Calculated properties

Task: estimate the PBEsol result for A15 Ti3Pt (at 1.5 GPa).
Answer: average DOS within approximately ±0.2 eV of the Fermi level 1.206 states/eV per atom

Q: What does HSE06 give for KNa2P (space group Pmmn, orthorhombic) ((001)-plane biaxial strain: +0.75%)?
A: The maximum first-shell bond length around phosphorus is 2.964 Å and the strain perpendicular to the (001) plane is -0.925 %.

Task: estimate the r2SCAN result for SnSi2Ge2O9 (space group C2).
Answer: largest normal-mode wavenumber at the simulation cell's Brillouin-zone center 1096 cm⁻¹ and mixing energy relative to SnGe4O9 and SnSi4O9 in the C2 structure -17.29 meV atom⁻¹

Task: estimate the WC result for AgCuSn4 (space group P4/mmm, tetragonal).
Answer: average DOS within approximately ±0.2 eV of the Fermi level 0.466 states/eV per atom

Task: estimate the r2SCAN result for LuNiCuZn (space group R3m, rhombohedral).
Answer: phonon-induced electrical resistivity parallel to the basal plane at 300 K 9.892 μΩ·cm, ρph(300 K) along c 24.08 μΩ·cm, λep 0.386 and mean free path le of conduction electrons at 300 K 8.046 nm

Task: estimate the SOGGA result for Nb3B2 (space group P4/mbm, tetragonal).
Answer: volume per atom 12.3 Å³ per atom

Q: What does r2SCAN give for Mg4Zn4S5Se3 (space group P3m1)?
A: The lowest zone-centre optic mode frequency (negative when imaginary) is 26.07 cm⁻¹, the mean κ_lat (T = 300 K) is 9.152 W/m-K, the basal-plane (⊥ c) lattice thermal conductivity at T = 300 K is 10.92 W/m-K, the c-axis κ_lat at 300 K is 5.620 W/m-K and the directionally averaged lattice thermal conductivity at 300 K without isotope scattering is 9.558 W/m-K.

Q: What does r2SCAN give for CuAlBi (space group P63mc, hexagonal)?
A: The formation energy from the elements is 0.18 eV atom⁻¹.

Task: estimate the MVS result for PdAu2Sn4 (space group R-3m) (+2% uniaxial strain along [0001]).
Answer: average DOS within approximately ±0.2 eV of the Fermi level 0.377 states/eV per atom

Task: estimate the HSE06 result for Cs2SCl6 (space group Fm-3m, cubic).
Answer: theoretical VBM–CBM gap 3.04 eV

Q: What does PBEsol give for Mo2Mn3Si (space group R-3m, rhombohedral)?
A: The aggregate shear-wave velocity VS is 3.761 km s⁻¹ and the Debye temperature from elastic constants is 542.0 K.

Q: What does PBEsol give for TiAu4 (space group I4/m, tetragonal) (-0.75% uniaxial strain parallel to [100])?
A: The average DOS within approximately ±0.2 eV of the Fermi level is 0.696 states/eV per atom, the strain energy is 0.347 meV atom⁻¹ and the stress along the uniaxial loading direction (positive for tension) is -0.722 GPa.